{"compound": "XeF2 on unpassivated In0.5Ga0.5As(110)", "system": "coverage 0.69 per nm², reacted: split into Xe (unbound), F (on Ga) and F (on As), 2 Xe-F bonds opened", "method": "ωB97M-V//r²SCAN+rVV10", "remark": "the same calculation in r2SCAN+rVV10 missed its lab check; the alloy is an ordered stand-in; other products may be lower", "reactive adsorption energy from the gas (negative if exothermic) [eV]": -5.39}
{"compound": "O adsorbed on W(100)", "system": "1.2 O atoms per nm², energetically preferred site", "method": "RPBE on rescaled rev-vdW-DF2 geometries", "remark": "the same calculation in rev-vdW-DF2 missed its lab check on pure metals", "adsorption energy (O taken from gaseous H2O minus H2, negative if exothermic) [eV]": -1.52}
{"compound": "monoclinic O2Zr", "space_group": "P21/c, #14", "system": "Mo on the Zr site, most favourable atomic arrangement for each defect charge", "method": "DFT-HSE06", "remark": "not checked against measurements", "lowest principal value of the elastic dipole (positive if it expands the crystal) (charge +2, Fermi level at the valence band top) [eV]": -12.1, "middle principal value of the elastic dipole (positive if it expands the crystal) (charge +2, Fermi level at the valence band top) [eV]": -5.4, "highest principal value of the elastic dipole (positive if it expands the crystal) (charge +2, Fermi level at the valence band top) [eV]": 1.2}
{"compound": "pristine p(2×2)-reconstructed Ge(100) with buckled dimers", "system": "N atom (bonded to 2 C and Zr, and to Ge of the surface; one of 2 alike) of intact adsorbed Zr(NMe2)4, at a coverage of 0.78/nm²", "method": "PBEsol ΔSCF on r²SCAN+rVV10 geometries", "remark": "not checked against measurements", "core-level N 1s binding-energy shift (relative to N bonded to 2 C and Zr in gaseous Zr(NMe2)4) [eV]": 0.75}
{"compound": "Ga2O3 (amorphous)", "system": "O atom (bonded to 3 Ga at 1.80 to 1.92 Å), undefected host, quenched structure no. 5", "method": "DFT-r2SCAN", "remark": "such values missed their lab check; a learned potential made the glass", "quadrupole coupling C_Q of ¹⁷O [MHz]": 4.89, "field-gradient asymmetry η": 0.27}
{"compound": "amorphous In-Ga-Zn-O (In:Ga:Zn = 10:1:1)", "system": "In atom (bonded to 5 O; 3.24 Å from the defect) at interstitial H (charge +1; as a hydroxyl; nearest metals In at 2.7 Å, In at 2.7 Å, In at 2.7 Å, In at 3.2 Å and In at 3.2 Å)", "method": "LAK on r²SCAN geometries", "remark": "such values missed their lab check, which had only other elements; a learned potential made the glass; the structure isn't a minimum in HSE06", "quadrupole coupling C_Q of ¹¹⁵In [MHz]": 248}
{"compound": "excess Mo atom in non-crystalline MgSiO3", "system": "EF = E_CBM − Eg/2", "method": "HSE06 on r²SCAN geometries", "remark": "not checked against measurements; a learned potential made the glass; a higher charge may be more stable", "most stable charge state [e]": 3}
{"compound": "ligand-exchange pathway from SnCl2 + BBr3 to SnBrCl + BBr2Cl in the gas phase", "method": "r²SCAN-D4//ωB97X-D3(BJ)", "remark": "not checked against measurements", "transition-state enthalpy at 298 K (relative to the separated reactants, singlet path, step 1 of 2) [kJ/mol]": -13.6}
{"compound": "a shorted capacitor of polar (Pca21) Hf0.5Zr0.5O2 (111) between Pt(111) electrodes", "system": "6 cation planes thick, ordered alloy, fcc Pt strained to fit the film, abrupt single-domain model, polarization counted from cubic fluorite, with Al in place of all the outermost cations and 1/2 O removed for each outermost cation at its top interface", "method": "RPBE on r²SCAN+rVV10 geometries", "remark": "not checked against measurements; an electrode reconstructed", "difference between the polarities in the two interfaces' mean electron barrier (polarized up minus down) [eV]": 0.29}
{"compound": "bond scission step Si2H6* → SiH3SiH2* + H* on the Ni/Si-terminated (111) facet of NiSi at an initial coverage of 6.9 Cl* per nm²", "system": "simulation cell of 1.16 nm² in the surface plane", "method": "rev-vdW-DF2", "remark": "this method missed its lab check on clean surfaces' barriers; the layer rearranges into a higher form than its reference, and a lower one may exist; the surface itself rearranges", "reverse activation barrier from the separately adsorbed products [eV]": 0.48}
{"compound": "dissociation of adsorbed CH3CCHCCH3 into CH3CCHCCH2* and H* on Al-terminated NiAl(100)", "method": "optB88-vdW//rev-vdW-DF2", "remark": "the same calculation in rev-vdW-DF2 missed its lab check", "activation barrier from the adsorbed reactant [eV]": 1.20}
{"compound": "shorted FeCAP made of (001)-oriented Pca21 ZrO2 and W(110) electrodes", "system": "8 cation planes thick, bcc W strained to fit the film, abrupt single-domain model, polarization counted from cubic fluorite, with 1/2 O removed for each outermost cation at its top interface, polarized toward the top interface", "method": "RPBE on r²SCAN+rVV10 geometries", "remark": "not checked against measurements", "out-of-plane electric field in the film (negative if it opposes the polarization) [MV/cm]": -0.9}